Calculated properties

With r2SCAN+rVV10, we obtain for the (010) sigma-Ni2P2O7 surface (14.7 Å slab) (remark: not the ground state) a computed E_gap of 2.02 eV.
Calculations on an Al_Ge center (site 12 of 12) in monoclinic ordered Sn0.0625Ge0.75Si0.1875 (space group Pm) (1/24 substitution) with PET-OMat-S (machine-learned potential) yield a substitutional energy of 0.43 eV.
Calculations on the (110) orthorhombic NbMo2Pt surface (space group Ama2) (6.1 Å slab) with DFT-PBEsol yield a density of electronic states g(E) within roughly 0.2 eV on either side of the Fermi level of 1.014 states/eV per atom.
With r2SCAN+D3(BJ)-ATM, we obtain for the (110) cubic TiIrCuAl surface (space group F-43m) (4.3 Å slab) an E_surf of 2.19 J/m^2.
With DFT-HSE06, we obtain for a neutral Ti vacancy (14-fold site) in Ti3Ru4Al (space group Pmmm) (32-atom cell, from the pure elements) (remark: doubtful: it includes the strain energy of another functional's geometry) an energy of formation of 6.02 eV.
With DFT-HSE06, we obtain for a Sn_As center (next to 2 Bi and 4 Sb) in monoclinic BiSbAs2 (space group Pm) (1/16 substitution) a density of electronic states g(E) within roughly 0.4 eV on either side of the Fermi level of 0.138 states/eV per atom.
Calculations on a Pd_Pt center in tetragonal PtS (1/16 substitution) with DFT-PBEsol yield a computed maximum bandgap in the neighbourhood of the Fermi energy of 0.433 eV and a computed E_gap (HOMO-LUMO) of 0.433 eV. Experimentally, undoped PtS (tetragonal, B17, P42/mmc) has an optical gap of 0.8 eV (polycrystal).
With DFT (LDA), we obtain for monoclinic Ba2Bi2S5 (space group C2/m) a computed minimum direct band gap of 1.355 eV.
With r2SCAN+rVV10, we obtain for a Fe_Ga center in orthorhombic ScGa2AlN4 (space group Cmmm) (1/8 substitution) a total magnetization of the cell of 5 Bohr magnetons and a maximum atom-resolved spin moment of 3.862 Bohr magnetons.
With DFT-r2SCAN, we obtain for the (010) surface of MnZnF4 (space group P21/c) (7.2 Å film) (remark: not the ground state) a maximum atom-resolved spin moment of 4.622 Bohr magnetons.
Calculations on a sheet of Pd3V2S8 with DFT-PBEsol yield an EA of 5.08 eV.
With MS-B86bl, we obtain for a neutral Rh vacancy in Hf2Rh (space group Fd-3m) (24-atom cell, Rh-rich) (remark: doubtful: it includes the strain energy of another functional's geometry) an energy of formation of 3.27 eV.
Calculations on delta-Ni5Ga3 with r2SCAN+SOC yield a density of electronic states g(E) within roughly 0.4 eV on either side of the Fermi level of 0.453 states/eV per atom.
With DFT-HSE06, we obtain for a Sb_Ag center in monoclinic RhAgTe4 (space group P2/m) (1/4 substitution) a density of electronic states g(E) within roughly 0.4 eV on either side of the Fermi level of 0.295 states/eV per atom.
Calculations on monoclinic RbZnI3 (space group C2/m) with EV93 (remark: doubtful) yield a directionally averaged hole effective mass (harmonic mean) of 1.144 mₑ.
With DFT-HSE06, we obtain for the (010) orthorhombic Cd3S2Te surface (space group Fdd2) (12.8 Å slab) an average nearest-neighbor distance of 2.562 Å, a film thickness t from the outermost nuclear positions of 11.35 Å and a minimum interatomic distance of 2.462 Å.
With DFT-PBEsol, we obtain for Li3PTe4 (space group Pmn21) a mass per unit volume of 4.101 g cm⁻³, an average nearest-neighbor distance of 2.555 Å, a unit cell dimension a of 8.799 Å, a lattice parameter b of 7.228 Å, a unit-cell parameter c of 7.159 Å and an average distance between each Te atom and its closest neighbour of 2.470 Å.
Calculations on the (10-10) surface of MgYAl (space group P63/mmc) (4.4 Å film) with DFT-r2SCAN yield an E_surf of 1.40 J/m^2.
Calculations on the (10-10) hexagonal EuCdSn surface (space group P63mc) (12.7 Å slab) with DFT-HSE06 (remark: doubtful) yield a density of electronic states g(E) within roughly 0.2 eV on either side of the Fermi level of 0.310 states/eV per atom.
With PET-OMAD-S (machine-learned potential), we obtain for a Pb_Ge center in monoclinic Cu2GeTe3 (space group Cm) (1/5 substitution) a substitutional energy of 0.14 eV.
Calculations on a Ru_W center in hexagonal WC (space group P-6m2) (1/18 substitution) with DFT-PBEsol yield a substitutional energy of 1.24 eV.
Calculations on rhombohedral HgIn4As4Se (space group R3m) with DFT-HSE06 yield a computed maximum bandgap in the neighbourhood of the Fermi energy of 0.318 eV and a computed E_gap (HOMO-LUMO) of 0.318 eV.
Calculations on the (100) orthorhombic Ag3AsS4 surface (space group Pmn21) (7.7 Å slab) with DFT-r2SCAN yield an E_vac − E_VBM of 6.01 eV.
With HSEsol, we obtain for a Si_Ge^{×} center in tetragonal Si5CGe4 (space group I-4) (supercell size: 40 atoms) a computed maximum bandgap in the neighbourhood of the Fermi energy of 1.087 eV and a computed E_gap (HOMO-LUMO) of 1.087 eV.